Computed values

Ti2Sn (P63/mmc)
functional: r²SCAN
density of states within about 0.4 eV of the Fermi level: 0.732 states/eV per atom